Calculated properties

| Formula | Space group | System | Functional | Result |
|---|---|---|---|---|
| As2STe2 | C2/m | +2.4% biaxial strain in the (100) plane, other dimensions held | PBE+D3(BJ) | average distance from each atom to its closest neighbor 2.637 Å; shortest bond length from Te to its first coordination sphere 2.697 Å; longest center-to-vertex distance in the Te coordination polyhedron 3.086 Å |
| IrPtSi4 | P4/mmm | +3% shear strain between [100] and [001] | DFT (PBE) | average distance from each atom to its closest neighbor 2.475 Å; shortest bond length from Si to its first coordination sphere 2.465 Å; longest center-to-vertex distance in the Si coordination polyhedron 2.940 Å |